DFT results

[TASK on r²SCAN geometries] substitutionally In-doped w-CdSe (P6₃mc), In_Cd at 1.39% site fraction of the Cd sublattice, 2.4×10²⁰ cm⁻³, non-SOC calculation, ordered array of charge-neutral dopants, undoped r2SCAN+rVV10 cell parameters (remark: not checked against measurements): Fermi level above the conduction band edge = 0.633 eV
[DFT (r2SCAN)] α-Ga2O3 (R-3c) with 1.04 at.% of the O sublattice occupied by H (6.5×10^20 cm^-3), non-SOC calculation, ordered array of neutral impurities, host at its undoped r2SCAN lattice constants (remark: not checked against measurements): Fermi level above the conduction band edge (undoped host with as many electrons in jellium) = 0.885 eV
[LAK on r²SCAN geometries] InAlP2 (P-4m2) with Si on 6.25% of the Al sites (6.8×10²⁰ cm⁻³), ordered alloy, periodic array of neutral dopants, at the undoped r2SCAN lattice, no spin-orbit coupling (remark: not checked against measurements; the sampled k-points may miss some valleys): Fermi level above the conduction band edge (undoped host with as many electrons in jellium) = 0.247 eV
[LAK on r²SCAN geometries] F-43m ZnTe host with iodine incorporated at 3.12% of the tellurium lattice positions (5.6×10²⁰ cm⁻³), non-SOC calculation, ordered array of charge-neutral dopants, undoped r2SCAN+rVV10 cell parameters (remark: not checked against measurements; the sampled k-points may miss some valleys): Fermi level above the conduction band edge (undoped host with as many electrons in jellium) = 0.482 eV
[TASK on r²SCAN geometries] cubic ZnS (F-43m) doped with Al on 1.56% of the Zn sites (4.0×10²⁰ cm⁻³), non-SOC calculation, ordered array of neutral impurities, host at its undoped r2SCAN lattice constants (remark: not checked against measurements): Fermi level above the conduction band edge (undoped host with as many electrons in jellium) = 0.641 eV
[LAK on r²SCAN geometries] ZnO in the P63mc structure containing 5.9×10²⁰ hydrogen impurities per cubic centimeter on 1.39% of the oxygen lattice positions, non-SOC calculation, ordered array of neutral impurities, host at its undoped r2SCAN lattice constants (remark: not checked against measurements): Fermi level above the conduction band edge (undoped host with as many electrons in rigid bands) = 0.835 eV, density of states at the Fermi level (undoped host with as many electrons in rigid bands) = 1.4e+21 per eV per cm³
[LAK on r²SCAN geometries] BP (F-43m) with 3.12% of the P atoms replaced by S (1.3×10²¹ cm⁻³), non-SOC calculation, ordered array of neutral impurities, host at its undoped r2SCAN lattice constants (remark: not checked against measurements): Fermi level above the conduction band edge = 0.280 eV
[LAK on r²SCAN geometries] MgZnO2 (Pmc21) with In replacing 6.25% of the Mg atoms, i.e. 1.3×10²¹ In atoms per cm³, ordered alloy, periodically repeated neutral dopants, lattice constants fixed at the undoped r2SCAN values, no SOC (remark: not checked against measurements; the Fermi level is uncertain): Fermi level above the conduction band edge = 0.964 eV
[HSE06 on r²SCAN geometries] MgZnO2 (Pmc21) with H on 6.25% of the O sites (2.6×10²¹ cm⁻³), ordered alloy, periodic array of neutral dopants, site beside 2 Mg and 2 Zn, at the undoped r2SCAN lattice, site symmetry m, no spin-orbit coupling (remark: not checked against measurements; another form is close in energy, and other methods may prefer it): Fermi level above the conduction band edge (undoped host with as many electrons in jellium) = 1.692 eV
[DFT (r2SCAN)] InGaZnO4 (R3m) containing 1.4×10²¹ cm⁻³ of Sb_Zn defects (11.1% of Zn sites), crystalline, Ga and Zn in distinct layers, ordered neutral dopants, lattice constants fixed at pristine r2SCAN values, dopant site symmetry m, SOC neglected (remark: not checked against measurements; another form is close in energy, and other methods may prefer it): Fermi level above the conduction band edge (undoped host with as many electrons in rigid bands) = 1.338 eV, density of states at the Fermi level (undoped host with as many electrons in rigid bands) = 2.1e+21 per eV per cm³
[LAK on r²SCAN geometries] InAlP2:Se (space group P-4m2) with Se substituting 3.12% of P, [Se_P] = 6.8×10²⁰ cm⁻³, ordered alloy, periodically repeated neutral dopants, lattice constants fixed at the undoped r2SCAN values, no SOC (remark: not checked against measurements; the sampled k-points may miss some valleys): Fermi level above the conduction band edge = 0.239 eV
[LAK on r²SCAN geometries] AlP (F-43m) with 6.25% of the Al atoms replaced by Sn (1.5×10²¹ cm⁻³), non-SOC calculation, ordered array of neutral impurities, host at its undoped r2SCAN lattice constants (remark: not checked against measurements): Fermi level above the conduction band edge (undoped host with as many electrons in rigid bands) = 0.477 eV, density of states at the Fermi level (undoped host with as many electrons in rigid bands) = 5.8e+21 per eV per cm³